Simulation summary

| formula | symmetry | case | functional | remark | result |
|---|---|---|---|---|---|
| ordered GaTe0.75Se0.25 | P3m1 | neutral Se antisite on the Ga site (Se(Ga)) (site 4 of 4), 32-atom supercell at +2.25% (0001) epitaxial strain | PBE+D3(BJ) | doubtful: the moment doesn't fit the electron count, so bands are partly filled on this k-mesh | M_tot per cell 0.890 Bohr magnetons; largest atomic spin magnetic moment 0.213 Bohr magnetons |
| ordered Hf0.5Ti0.5O2 | Pmc21 | In at the Ti position (In(Ti)), 1/4 substitution | revTPSS | - | M_tot per cell 1 Bohr magnetons; largest atomic spin magnetic moment 0.323 Bohr magnetons |
| ordered MoSe0.5Te1.5 | P3m1 | Bi at the Te position (Bi(Te)) (site 6 of 6), 1/18 substitution | HSEsol | doubtful | M_tot per cell 1 Bohr magnetons |
| GaSb-I | - | Cd at the Ga position (Cd(Ga)), with 12.5% cadmium | GGA-PBEsol | doubtful | M_tot per cell 0.394 Bohr magnetons; largest atomic spin magnetic moment 0.032 Bohr magnetons |
| MgHgZn3S5 | Cm | neutral Zn vacancy defect (v(Zn)) (site 2 of 3), 30-atom host supercell | GGA-PBE | doubtful: the moment doesn't fit the electron count, so bands are partly filled on this k-mesh | M_tot per cell 1.568 Bohr magnetons; largest atomic spin magnetic moment 0.229 Bohr magnetons |
| NiO | R-3m | neutral Li interstitial, 28-atom cell | GGA-PBE | doubtful: the moment doesn't fit the electron count, so bands are partly filled on this k-mesh | M_tot per cell 0.794 Bohr magnetons; largest atomic spin magnetic moment 1.341 Bohr magnetons |
| ZnSiN2 | R3m | neutral Si vacancy defect (v(Si)), 28-atom host supercell | vdW-DF-C09 | doubtful: the moment doesn't fit the electron count, so bands are partly filled on this k-mesh | M_tot per cell 1.266 Bohr magnetons; largest atomic spin magnetic moment 0.968 Bohr magnetons |
| α-Cd3TeO6 | - | N at the O position (N(O)) (site 2 of 3), with 4.17% nitrogen | GGA-PBEsol | - | M_tot per cell 1 Bohr magnetons; largest atomic spin magnetic moment 0.495 Bohr magnetons |
| Rb2Ca2AsSb | P4mm | neutral Rb interstitial, under +1.5% of biaxial strain in the (001) plane, 24-atom cell | PBE+D3 | doubtful | M_tot per cell 0.057 Bohr magnetons; largest atomic spin magnetic moment 0.007 Bohr magnetons |
| low cristobalite (SiO2) | - | neutral interstitial H (H(i)), 24-atom host supercell | GGA-PBE | - | M_tot per cell 1 Bohr magnetons; largest atomic spin magnetic moment 0.262 Bohr magnetons |
| TlAlPAs | R3m | Ti at the Tl position (Ti(Tl)) (next to 1 As and 3 P), 1/8 substitution | LDA | - | M_tot per cell 0.922 Bohr magnetons; largest atomic spin magnetic moment 0.728 Bohr magnetons |
| Al3PAs2 | Imm2 | neutral Al antisite on the As site (Al(As)), 30-atom host supercell | PBE+D3 | doubtful: the moment doesn't fit the electron count, so bands are partly filled on this k-mesh | M_tot per cell 1.535 Bohr magnetons; largest atomic spin magnetic moment 0.527 Bohr magnetons |
| ordered Ge0.25Si0.75O2 | Cmmm | Ag at the Si position (Ag(Si)) (site 2 of 2), 1/6 substitution | mBJ | doubtful: the moment doesn't fit the electron count, so bands are partly filled on this k-mesh | M_tot per cell 0.500 Bohr magnetons; largest atomic spin magnetic moment 0.159 Bohr magnetons |
| Y2SSe2 | P-6m2 | neutral Y vacancy defect (v(Y)) (6-fold site), 35-atom supercell, -1% in-plane biaxial strain, (0001)-oriented in the ordered crystal's frame | GGA-PBE | doubtful | M_tot per cell 1.049 Bohr magnetons |
| GaInO3 | R3 | Zn substituting for In (3-fold site), 25% Zn | r2SCAN+D4 | - | M_tot per cell 1 Bohr magnetons; largest atomic spin magnetic moment 0.147 Bohr magnetons |
| CsLi2Cl3 | Cmcm | Cd substituting for Li, 1 in 8 | GGA-PBEsol | - | M_tot per cell 1 Bohr magnetons; largest atomic spin magnetic moment 0.203 Bohr magnetons |